We ran r2SCAN+U on Mg3NpO6 (R-3) and found that its average volume per atom is 11.9 A^3/atom. We ran r2SCAN on GaY2Se (R-3m, No. 166) and found that its average volume per atom is 24.8 A^3/atom. When AcSiBO5 (P3121, No. 152) is calculated with r2SCAN, the average volume per atom is 12.1 A^3/atom. We ran r2SCAN+rVV10 on ZrPb3Li2Se6 (C2/m, No. 12) and found that its average volume per atom is 24.9 A^3/atom.